gamma-GaSe / MACE-MPA-0+D3(BJ) (machine-learned potential) (remark: without LO-TO splitting) / highest optical phonon frequency at Γ: 292 cm-1; vs experimental value: highest zone-centre phonon = 307.4 cm⁻¹ (γ, single crystal, 298 K, A1 mode, Raman scattering)
MoS2, 2D slab, uniaxial strain of +1% parallel to the shortest primitive vector / RPBE (remark: without LO-TO splitting) / highest optical phonon frequency at Γ: 451 cm-1